DFT results

Formula  Case  Theory  Mean bond length ⟨r⟩ of the stretching bonds [Å]
α-cristobalite SiO2(101) with 4.9 single silanols per nm²  band of the Si-O stretch of OH bonded to Si (mixed with the bend of OH bonded to Si; motion of the slab's own bonds; one mode per cell) at the reacting site before the step O-Hf(OMe)3* → O-HfH(OMe)2* + H2C=O (earlier: Hf(OMe)4 monomer binds at O-H and loses OMe as MeOH), 1.6 nm² cell  DFT (PBEsol)  1.622